First-principles data

formula & symmetry & functional & enthalpy of formation [eV atom⁻¹] \\
\hline
rhombohedral La$_2$Rh$_3$Ga & No. 166 & r²SCAN & -0.86 \\
tetragonal Cs$_3$In$_2$Br$_7$ & No. 139 & r²SCAN & -1.51 \\
tetragonal Sc$_5$Rh$_4$Ge$_{10}$ & No. 127 & r²SCAN & -0.74 \\
monoclinic Bi$_2$MgMnO$_6$ & No. 14 & r2SCAN+U & -1.86 \\
Ga4Al2O9 & P-3c1 & r²SCAN & -2.47 \\
monoclinic Bi$_3$SbS$_6$ & No. 11 & r2SCAN+rVV10 & -0.42 \\
BiRu2O6 & P-31m & r²SCAN & -1.17 \\
fcc Pd & - & r²SCAN & 0.00 \\